* Al2LaCaSi2 (space group P-3m1, trigonal), zirconium replacing calcium (Zr(Ca)), 1 in 4: hybrid DFT (HSE06) density of states within about 0.4 eV of the Fermi energy 0.277 states/eV per atom
* Pt3B (space group P2221, orthorhombic), neutral platinum monovacancy (V(Pt)) (site 2 of 3), 32-atom cell: DFT-PBEsol density of states within about 0.4 eV of the Fermi energy 0.482 states/eV per atom
* Bi2Ag2Ba (space group P-1, triclinic): DFT (LDA) density of states within about 0.4 eV of the Fermi energy 0.336 states/eV per atom
* LiSr4Fe3O12 (space group Im-3m), neutral O vacancy (next to 2 Fe), 40-atom cell: DFT-PBEsol density of states within about 0.4 eV of the Fermi energy 0.264 states/eV per atom, spin polarization near the Fermi level 36.04 %, max. atomic spin moment ms 2.472 μB
* FeWNb14 (space group P4/mmm, tetragonal), neutral iron antisite on the niobium site (Fe(Nb)) (site 2 of 5), 32-atom cell: hybrid DFT (HSE06) density of states within about 0.4 eV of the Fermi energy 0.819 states/eV per atom
* Ni4BaO8 (space group R-3m, rhombohedral), tungsten replacing nickel (W(Ni)) (site 1 of 2), 6.25% W: DFT (r2SCAN) (remark: doubtful: the average over energy may be far from the value at the Fermi level itself, and can even change the other way) density of states within about 0.4 eV of the Fermi energy 0.240 states/eV per atom, spin polarization near the Fermi level 73.81 %
* MgPt5As (space group P4/mmm), Si substituting for As, 1 in 4: DFT (r2SCAN) density of states within about 0.4 eV of the Fermi energy 0.455 states/eV per atom
* BaPtZn (space group P63/mmc): DFT (r2SCAN) density of states within about 0.4 eV of the Fermi energy 0.417 states/eV per atom
* Hf3AlN (space group Cmcm), Bi substituting for Hf (15-fold site), 1 in 18: OFR2 density of states within about 0.4 eV of the Fermi energy 0.503 states/eV per atom
* Ti2ZrHfSi8 (space group Pm, monoclinic), neutral silicon monovacancy (V(Si)) (site 8 of 8), 24-atom cell: DFT (r2SCAN) density of states within about 0.4 eV of the Fermi energy 0.295 states/eV per atom
* NbZrHf2S8 (space group P-3m1, trigonal), selenium replacing sulfur (Se(S)) (site 1 of 4), 1 in 24: HSE06+D3(BJ) density of states within about 0.4 eV of the Fermi energy 0.174 states/eV per atom
* Al6Cu2CoRu (space group P3m1, trigonal): hybrid DFT (HSE06) density of states within about 0.4 eV of the Fermi energy 0.298 states/eV per atom
* Nb3S4 (space group P63/m): mBEEF density of states within about 0.4 eV of the Fermi energy 0.427 states/eV per atom
* GaZnZr4 (space group I422, tetragonal), aluminum replacing gallium (Al(Ga)), 1 in 4: DFT-PBEsol density of states within about 0.4 eV of the Fermi energy 0.964 states/eV per atom
* Al4TaTi (space group Cmcm, orthorhombic), silver replacing titanium (Ag(Ti)), 1 in 6: DFT (LDA) density of states within about 0.4 eV of the Fermi energy 0.444 states/eV per atom
* HfScN2 (space group P63/mmc, hexagonal): TM density of states within about 0.4 eV of the Fermi energy 0.274 states/eV per atom
* Al4Mo11Nb (space group I-42m, tetragonal), neutral niobium antisite on the molybdenum site (Nb(Mo)) (site 3 of 3), 32-atom cell: DFT (r2SCAN) (remark: doubtful: the average over energy may be far from the value at the Fermi level itself, and can even change the other way) density of states within about 0.4 eV of the Fermi energy 0.386 states/eV per atom
* Hf4S3Se3Te2 (space group P1, triclinic): vdW-DF-cx density of states within about 0.4 eV of the Fermi energy 0.181 states/eV per atom
* Cu3MoSe4 (space group P-43m, cubic), neutral copper antisite on the selenium site (Cu(Se)), 32-atom cell: vdW-DF3-opt1 density of states within about 0.4 eV of the Fermi energy 0.627 states/eV per atom
* GaCo3Fe2 (space group P-3m1, trigonal): DFT (r2SCAN) density of states within about 0.4 eV of the Fermi energy 0.307 states/eV per atom, spin polarization near the Fermi level 7.00 %, max. atomic spin moment ms 3.052 μB
* HfSeTe (space group P1, triclinic), neutral hafnium monovacancy (V(Hf)) (site 1 of 5), 30-atom cell: mBEEF density of states within about 0.4 eV of the Fermi energy 0.275 states/eV per atom
* Al8Fe4La (space group I4/mmm, tetragonal), neutral iron monovacancy (V(Fe)), 26-atom cell: HISS density of states within about 0.4 eV of the Fermi energy 0.267 states/eV per atom, spin polarization near the Fermi level -13.11 %, total spin magnetic moment of the cell 16.89 μB, max. atomic spin moment ms 2.784 μB
* CrV5 (space group Cmmm, orthorhombic), manganese replacing vanadium (Mn(V)) (site 2 of 3), 20% Mn: HSE12s density of states within about 0.4 eV of the Fermi energy 0.638 states/eV per atom
* Pt4SSe5Te2 (space group P1, triclinic): r2SCAN+rVV10 density of states within about 0.4 eV of the Fermi energy 0.267 states/eV per atom